Computed values

Within DFT-r2SCAN, the Y-Sc-Pt-Ga compound YScPt2Ga2 (space group P-3m1) is found to have a 4d orbital population per Y atom (occupied states) of 1.9, an occupied Y 4d band centre relative to E_F of -2.68 eV, a 3d orbital population per Sc atom (occupied states) of 1.8, an occupied Sc 3d band centre relative to E_F of -2.46 eV, a 5d orbital population per Pt atom (occupied states) of 8.9 and an occupied Pt 5d band centre relative to E_F of -3.59 eV. Ag8Zn2Sn (space group C2/m) was studied in DFT-r2SCAN, where its 4d orbital population per Ag atom (occupied states) equals 9.9, its occupied Ag 4d band centre relative to E_F equals -5.00 eV, its 3d orbital population per Zn atom (occupied states) equals 10, its occupied Zn 3d band centre relative to E_F equals -7.78 eV, its 5s orbital population per Sn atom (occupied states) equals 1.7 and its occupied Sn 5s band centre relative to E_F equals -7.50 eV. Within r²SCAN+rVV10, C18H16N2O2 (space group P-1) is found to have a 2p orbital population per N atom (occupied states) of 3.6 and an occupied N 2p band centre relative to the VBM of -4.48 eV. Within r²SCAN+rVV10, C4H17N8O4PS2 (space group P-1) is found to have a 2p orbital population per C atom (occupied states) of 1.8, an occupied C 2p band centre relative to the VBM of -6.46 eV, a 1s orbital population per H atom (occupied states) of 0.5, an occupied H 1s band centre relative to the VBM of -7.70 eV, a 3p orbital population per P atom (occupied states) of 1.5 and an occupied P 3p band centre relative to the VBM of -5.42 eV. the Ti-Pd-In compound Ti2Pd2In (space group P4/mbm) was studied in DFT-r2SCAN, where its 5p orbital population per In atom (occupied states) equals 2.5 and its occupied In 5p band centre relative to E_F equals -3.03 eV. Within DFT-r2SCAN, lanthanum palladium silicide (La3Pd2Si3) (space group Cmcm) is found to have a 3p orbital population per Si atom (occupied states) of 3.0 and an occupied Si 3p band centre relative to E_F of -2.20 eV. Within DFT-r2SCAN, thorium plutonium phosphide (Th2PuP3) (space group Immm) is found to have a 6d orbital population per Th atom (occupied states) of 2.6, a 5f orbital population per Th atom (occupied states) of 0.5, an occupied Th 5f band centre relative to E_F of -2.16 eV, a 6d orbital population per Pu atom (occupied states) of 2.3, a 5f orbital population per Pu atom (occupied states) of 5.4 and an occupied Pu 5f band centre relative to E_F of -1.03 eV. the Sc-Ni compound Sc4Ni3 (space group C2/m) was studied in DFT-r2SCAN, where its 3d orbital population per Sc atom (occupied states) equals 1.9, its occupied Sc 3d band centre relative to E_F equals -1.78 eV, its 3d orbital population per Ni atom (occupied states) equals 8.9 and its occupied Ni 3d band centre relative to E_F equals -2.20 eV. Within DFT-r2SCAN, the Zr-Ir-Cu-Sn compound ZrIrCuSn (space group F-43m) is found to have a 4d orbital population per Zr atom (occupied states) of 3.2, an occupied Zr 4d band centre relative to the VBM of -2.77 eV, a 5d orbital population per Ir atom (occupied states) of 8.1, an occupied Ir 5d band centre relative to the VBM of -2.97 eV, a 3d orbital population per Cu atom (occupied states) of 9.8 and an occupied Cu 3d band centre relative to the VBM of -3.21 eV. Within DFT-r2SCAN, the La-Ni-Bi compound La5Ni2Bi (space group I4/mcm) is found to have a 5d orbital population per La atom (occupied states) of 2.3, an occupied La 5d band centre relative to E_F of -1.67 eV, a 4f orbital population per La atom (occupied states) of 0.2, an occupied La 4f band centre relative to E_F of -1.35 eV, a 3d orbital population per Ni atom (occupied states) of 8.8 and an occupied Ni 3d band centre relative to E_F of -1.93 eV. C16H16ClNO2S (space group P-1) was studied in r²SCAN+rVV10, where its 2p orbital population per N atom (occupied states) equals 3.5, its occupied N 2p band centre relative to the VBM equals -6.36 eV, its 3p orbital population per S atom (occupied states) equals 1.6, its occupied S 3p band centre relative to the VBM equals -7.23 eV, its 3p orbital population per Cl atom (occupied states) equals 5.0 and its occupied Cl 3p band centre relative to the VBM equals -3.84 eV. C20H18Fe3N4O18 (space group P-1) was studied in r²SCAN+rVV10, where its 2p orbital population per N atom (occupied states) equals 2.9, its occupied N 2p band centre relative to the VBM equals -6.50 eV, its 1s orbital population per H atom (occupied states) equals 0.4, its occupied H 1s band centre relative to the VBM equals -9.11 eV, its 3d orbital population per Fe atom (occupied states) equals 6.1 and its occupied Fe 3d band centre relative to the VBM equals -3.36 eV. Within r²SCAN+rVV10, francium thallium silver iodide (Fr2TlAgI6) (space group Fm-3m) is found to have a 6s orbital population per Tl atom (occupied states) of 1.4, an occupied Tl 6s band centre relative to E_F of -5.66 eV, a 6p orbital population per Tl atom (occupied states) of 1.5, a 4d orbital population per Ag atom (occupied states) of 9.8, an occupied Ag 4d band centre relative to E_F of -3.68 eV and a 5p orbital population per I atom (occupied states) of 5.4. Within r²SCAN+rVV10, Ba3Te2F2 (space group C2/m) is found to have a 2p orbital population per F atom (occupied states) of 5.7 and an occupied F 2p band centre relative to the VBM of -5.17 eV. Within DFT-r2SCAN, hafnium cobalt silicide (HfCoSi3) (space group Cmmm) is found to have a 5d orbital population per Hf atom (occupied states) of 3.2, an occupied Hf 5d band centre relative to E_F of -3.07 eV, a 3d orbital population per Co atom (occupied states) of 8.1, an occupied Co 3d band centre relative to E_F of -2.38 eV, a 3p orbital population per Si atom (occupied states) of 2.8 and an occupied Si 3p band centre relative to E_F of -4.41 eV. Within r²SCAN+rVV10, strontium nickel copper antimonide (Sr2NiCuSb2) (space group P-6m2) is found to have a 3d orbital population per Ni atom (occupied states) of 9.1, an occupied Ni 3d band centre relative to E_F of -1.04 eV, a 3d orbital population per Cu atom (occupied states) of 9.8, an occupied Cu 3d band centre relative to E_F of -2.93 eV, a 5s orbital population per Sb atom (occupied states) of 1.7 and an occupied Sb 5s band centre relative to E_F of -9.42 eV. Within DFT-r2SCAN, ordered KHg0.5Zn1.5F6 (space group C2/m) is found to have a 3p orbital population per K atom (occupied states) of 6.0, an occupied K 3p band centre relative to E_F of -11.01 eV, a 5d orbital population per Hg atom (occupied states) of 9.6, an occupied Hg 5d band centre relative to E_F of -5.03 eV, a 3d orbital population per Zn atom (occupied states) of 9.8 and an occupied Zn 3d band centre relative to E_F of -3.88 eV. Within r²SCAN+U+rVV10, sodium manganese chloride (Na2MnCl6) (space group R-3) is found to have a 3d orbital population per Mn atom (occupied states) of 5.0, an occupied Mn 3d band centre relative to the VBM of -3.79 eV, a 3p orbital population per Cl atom (occupied states) of 5.5 and an occupied Cl 3p band centre relative to the VBM of -1.56 eV. Within DFT-r2SCAN, yttrium rhodium sulfide (Y5RhS4) (space group I4/mmm) is found to have a 4d orbital population per Y atom (occupied states) of 2.1, a 4d orbital population per Rh atom (occupied states) of 8.5, an occupied Rh 4d band centre relative to E_F of -2.50 eV, a 3p orbital population per S atom (occupied states) of 4.7 and an occupied S 3p band centre relative to E_F of -5.37 eV. beta-sodium acid sulfate was studied in DFT-r2SCAN, where its 1s orbital population per H atom (occupied states) equals 0.4, its occupied H 1s band centre relative to the VBM equals -7.82 eV, its 3p orbital population per S atom (occupied states) equals 1.3, its occupied S 3p band centre relative to the VBM equals -5.95 eV, its 2p orbital population per O atom (occupied states) equals 4.9 and its occupied O 2p band centre relative to the VBM equals -2.72 eV. Cs2Ba2(CO3)3 (space group I2_13) was studied in DFT-r2SCAN, where its 2p orbital population per O atom (occupied states) equals 4.9 and its occupied O 2p band centre relative to the VBM equals -2.80 eV. Within DFT-r2SCAN, the Ta-Zn-Ga compound TaZnGa2 (space group I-4m2) is found to have a 4p orbital population per Ga atom (occupied states) of 2.4 and an occupied Ga 4p band centre relative to E_F of -3.71 eV. Within DFT-r2SCAN, the Ca-Ni-Cu compound Ca3NiCu8 (space group R-3m) is found to have a 3d orbital population per Ni atom (occupied states) of 9.1, an occupied Ni 3d band centre relative to E_F of -1.49 eV, a 3d orbital population per Cu atom (occupied states) of 9.8 and an occupied Cu 3d band centre relative to E_F of -3.13 eV. Within r²SCAN+rVV10, PtP2S6 (space group C2) is found to have a 5d orbital population per Pt atom (occupied states) of 8.3, an occupied Pt 5d band centre relative to the VBM of -3.93 eV, a 3p orbital population per P atom (occupied states) of 2.9, a 3p orbital population per S atom (occupied states) of 4.4 and an occupied S 3p band centre relative to the VBM of -2.84 eV. CaSnSiO5 (space group C2/c) was studied in DFT-r2SCAN, where its 5s orbital population per Sn atom (occupied states) equals 0.6, its occupied Sn 5s band centre relative to the VBM equals -6.73 eV, its 5p orbital population per Sn atom (occupied states) equals 0.9, its occupied Sn 5p band centre relative to the VBM equals -4.11 eV, its 3p orbital population per Si atom (occupied states) equals 0.9 and its occupied Si 3p band centre relative to the VBM equals -3.89 eV. Within DFT-r2SCAN, the Sc-Hf compound ScHf (space group Pmmn) is found to have a 3d orbital population per Sc atom (occupied states) of 1.8, an occupied Sc 3d band centre relative to E_F of -0.96 eV, a 5d orbital population per Hf atom (occupied states) of 3.1 and an occupied Hf 5d band centre relative to E_F of -1.22 eV. Within DFT-r2SCAN, lanthanum chromium rhodium arsenide (La2CrRh3As4) (space group P-4m2) is found to have a 4d orbital population per Rh atom (occupied states) of 8.3, an occupied Rh 4d band centre relative to E_F of -2.87 eV, a 4s orbital population per As atom (occupied states) of 1.5, an occupied As 4s band centre relative to E_F of -11.76 eV, a 4p orbital population per As atom (occupied states) of 3.5 and an occupied As 4p band centre relative to E_F of -4.03 eV. Within r²SCAN+U, Sr2Pb2ErCu3O8 (space group P4/mmm) is found to have a 3d orbital population per Cu atom (occupied states) of 9.3, an occupied Cu 3d band centre relative to the VBM of -3.56 eV, a 2p orbital population per O atom (occupied states) of 5.1 and an occupied O 2p band centre relative to the VBM of -2.92 eV. niobium tungsten selenide (NbWSe4) (space group P-6m2) was studied in r²SCAN+rVV10, where its 4d orbital population per Nb atom (occupied states) equals 4.1, its occupied Nb 4d band centre relative to E_F equals -2.91 eV, its 5d orbital population per W atom (occupied states) equals 5.0, its occupied W 5d band centre relative to E_F equals -3.03 eV, its 4p orbital population per Se atom (occupied states) equals 4.3 and its occupied Se 4p band centre relative to E_F equals -3.30 eV. ordered Hf0.5Ti1.5Pd (space group P4mm) was studied in DFT-r2SCAN, where its 5d orbital population per Hf atom (occupied states) equals 3.1, its occupied Hf 5d band centre relative to E_F equals -1.87 eV, its 3d orbital population per Ti atom (occupied states) equals 2.8, its occupied Ti 3d band centre relative to E_F equals -1.51 eV, its 4d orbital population per Pd atom (occupied states) equals 9.2 and its occupied Pd 4d band centre relative to E_F equals -4.00 eV. TlRuO4Cl (space group C2/m) was studied in r²SCAN+rVV10, where its 3p orbital population per Cl atom (occupied states) equals 5.4, its occupied Cl 3p band centre relative to the VBM equals -2.26 eV, its 2p orbital population per O atom (occupied states) equals 4.6 and its occupied O 2p band centre relative to the VBM equals -3.80 eV. La2PtCuSn4 (space group Amm2) was studied in DFT-r2SCAN, where its 5d orbital population per La atom (occupied states) equals 2.1, its occupied La 5d band centre relative to E_F equals -2.35 eV, its 4f orbital population per La atom (occupied states) equals 0.2, its occupied La 4f band centre relative to E_F equals -1.57 eV, its 5d orbital population per Pt atom (occupied states) equals 9.0 and its occupied Pt 5d band centre relative to E_F equals -3.87 eV.